Formula, Space group, Functional, Atomic volume [Å³/atom]
hexagonal Ta₃WN₄, P6̄m2, PET-OMat-S (machine-learned potential), 10.8